When a H interstitial (H(i)) in monoclinic HfO2 (M_tot = 1 μ_B at q = 0, M_tot = 0 μ_B at q = -1) is calculated with DD-r2SCAN + one-dimensional multiphonon theory with HSE06 coupling (remark: one charge is never the lowest (negative U); the host also self-traps holes; other routes probably dominate; near or past the s-wave limit, so it only shows fast capture; depends on where the coupling is taken; such values missed their lab check badly, and real capture can be far faster), the direct multiphonon capture cross-section at 300 K (hole capture at charge -1) is 2.9e-18 cm².